Computed values

[r2SCAN meta-GGA] cubic MoTc2Ge in #225, interstitial H (H_i): H binding energy (one added atom) = -0.92 eV, partial atomic volume of a single added H atom = 3.5 Å3, change in total magnetization of the cell upon insertion of one H atom = 0.00 Bohr magnetons
[r²SCAN+rVV10] triclinic KMg3In5Te12 in #1: largest site-resolved magnetic moment = 0.22 Bohr magnetons, magnetisation μ0M = 0.00 T, energy of the lowest non-ferromagnetic order relative to the ferromagnetic state = -19.7 meV per magnetic atom
[r²SCAN+rVV10] monoclinic Sc2GeTe4 in #12: net spin moment = 0.00 μB per atom
[r2SCAN meta-GGA] cubic Co2AlSi in #225: bulk modulus = 222 GPa
[r²SCAN+rVV10] triclinic LiSn2O3(OH)3 in #1: net spin moment = 0.00 μB per atom
[r²SCAN+rVV10] tetragonal RbLiCN2 in #129: ΔEf = -0.68 eV/atom
[r2SCAN meta-GGA] orthorhombic Nd2Cu2O5(0 1 0) surface in #55: ΔE_H* (anion site) = -1.08 eV
[r2SCAN meta-GGA] rhombohedral UNbC2 in #166: net spin moment = 0.00 μB per atom
[r2SCAN meta-GGA] NaLaO2 in R-3m: mean atomic volume = 15.5 Å3/atom
[r²SCAN+rVV10] monoclinic Cd5Al4S11 in #5: bulk modulus = 49 GPa
[r²SCAN0] monoclinic Sr15Cu(O2)16 in #12 (remark: the magnetic order is undecided): largest site-resolved magnetic moment = 0.74 Bohr magnetons, magnetisation μ0M = 0.02 T
[r²SCAN+rVV10] NaGaS2 in C2: mass per unit volume = 3.06 g/cc, cohesive energy per atom = 3.71 eV/atom
[r²SCAN+rVV10] triclinic NaV2Mo2O8(AsO4) in #2: mass per unit volume = 3.69 g/cc, signed distance to the hull of all other phases (positive above) = 60 meV atom⁻¹, cohesive energy per atom = 5.51 eV/atom
[vdW-DF3-opt2] trigonal Li2(NH3)2Te in #164: mean atomic volume = 14.4 Å3/atom
[r2SCAN meta-GGA] Mg3Mo4N8 in P63/mmc: ΔEf = -0.85 eV/atom
[B3LYP] LiCu15InB15S32 in P1: theoretical Eg = 2.56 eV